DFT results

1. melt-quenched amorphous In₀.₅₇Sn₀.₂₁Zn₀.₁₃Hf₀.₀₉Ox: r²SCAN+rVV10 (remark: a learned potential made the glass) density 6.940 g/cm3, modulus of elasticity in tension 116 GPa, average cation coordination 5.62, mean bond distance 2.120 Å, energy of formation -1.95 eV atom⁻¹
2. amorphous As20Ge9Se40Te31: r²SCAN+rVV10 (remark: a learned potential made the glass) density 4.820 g/cm3, modulus of elasticity in tension 16.3 GPa, mean coordination number ⟨r⟩ 2.41, mean bond distance 2.523 Å, energy of formation -0.0147 eV atom⁻¹
3. melt-quenched amorphous Ge₀.₃₉Te₀.₃₇As₀.₂₄: r²SCAN+rVV10 (remark: a learned potential made the glass) density 5.330 g/cm3, modulus of elasticity in tension 29.9 GPa, mean coordination number ⟨r⟩ 3.02, mean bond distance 2.602 Å, energy of formation 0.0838 eV atom⁻¹
4. melt-quenched amorphous Se₀.₅₄Si₀.₂₅Ge₀.₂₁: r²SCAN+rVV10 (remark: a learned potential made the glass) density 3.821 g/cm3, modulus of elasticity in tension 24.1 GPa, mean coordination number ⟨r⟩ 2.91, mean bond distance 2.382 Å, energy of formation -0.239 eV atom⁻¹
5. melt-quenched amorphous Ge₀.₅Se₀.₄₂Si₀.₀₈: r2SCAN (remark: a learned potential made the glass) εs 20.8
6. melt-quenched amorphous ZrTiOx (Zr:Ti = 63:37): r2SCAN (remark: a learned potential made the glass) εs 25.0
7. melt-quenched amorphous AlLaOx (Al:La = 59:41): r2SCAN (remark: a learned potential made the glass) εs 13.8
8. amorphous Sn76Si24 oxide: r²SCAN with HSE06's shift (remark: a learned potential made the glass) computed E_Tauc 2.74 eV, refractive index at 633 nm 1.917
9. melt-quenched amorphous zirconium silicon hafnium oxynitride (Zr₀.₆₄Si₀.₂Hf₀.₁₆O₁.₅₈₁N₀.₂₇₉): r²SCAN+rVV10 (remark: a learned potential made the glass) density 5.585 g/cm3, modulus of elasticity in tension 137 GPa, average cation coordination 5.92, mean bond distance 2.077 Å, energy of formation -3.20 eV atom⁻¹
10. melt-quenched amorphous In₀.₆₂Al₀.₁₆Ga₀.₁₅Sn₀.₀₇Ox: r²SCAN+rVV10 (remark: a learned potential made the glass) density 6.154 g/cm3, modulus of elasticity in tension 119 GPa, average cation coordination 5.31, mean bond distance 2.073 Å, energy of formation -2.04 eV atom⁻¹
11. melt-quenched amorphous Al₀.₇₈Mg₀.₁₃P₀.₀₉Ox: r²SCAN with HSE06's shift (remark: a learned potential made the glass) computed E_Tauc 5.56 eV, refractive index at 633 nm 1.640
12. melt-quenched amorphous Hf₀.₆₆Y₀.₃₄Ox: r²SCAN with HSE06's shift (remark: a learned potential made the glass) computed E_Tauc 5.49 eV, refractive index at 633 nm 2.046